DFT results

According to harmonic transition-state theory on rev-vdW-DF2, the surface reaction MoO(OH)I<sub>2</sub>(ads) + H(ads) → MoOI<sub>2</sub>(ads) + H<sub>2</sub>O(ads) on Mo(111) (remark: this method missed its lab check on barriers; a bond is so stretched that an adsorbate may be little more than its pieces; the barrier may be far too high, as the path may not begin at the reactant's lowest pose; probably too high; only an estimate, as no saddle converged) has a log10 of the backward rate constant in s⁻¹ (300 °C, per site at unit coverages) of 2.5. At the harmonic transition-state theory on optB88-vdW//rev-vdW-DF2 level, the reaction SiClI3* → SiI3* + Cl* on Si-terminated tetragonal MoSi2(112) (remark: the same calculation in rev-vdW-DF2 missed its lab check on barriers; the barrier may be far too high, as the path may not begin at the reactant's lowest pose; DFT didn't follow the whole path; an earlier saddle may be higher) shows a log10 of the backward rate constant in s⁻¹ (300 °C, per site at unit coverages) of 2.4 and a log10 of the reaction probability per collision from the gas (300 °C) of 0.0. According to harmonic transition-state theory on RPBE//rev-vdW-DF2, the dissociation of adsorbed SiF<sub>2</sub>(CH<sub>3</sub>)<sub>2</sub> into adsorbed SiF(CH<sub>3</sub>)<sub>2</sub> and F on Ru(0001) (remark: DFT didn't follow the whole path) has a log10 of the backward rate constant in s⁻¹ (300 °C, per site at unit coverages) of 9.4 and a log10 of the reaction probability per collision from the gas (300 °C) of -17.1. At the harmonic transition-state theory on r2SCAN+rVV10//rev-vdW-DF2 level, the dissociation of adsorbed SiH<sub>2</sub>F<sub>2</sub> into adsorbed SiH<sub>2</sub>F and F on Rh(211) (remark: the same calculation in rev-vdW-DF2 missed its lab check on barriers; a bond is so stretched that an adsorbate may be little more than its pieces; it probably has a faster way to split; only an estimate, as no saddle converged; the slab's lower magnetic state isn't used; a reactant or product has no intact minimum) shows a log10 of the backward rate constant in s⁻¹ (300 °C, per site at unit coverages) of 13.1.